Calculated properties

L11 PtCu (R-3m)
functional: PBE
density of states within about 0.4 eV of the Fermi energy: 0.538 states/eV per atom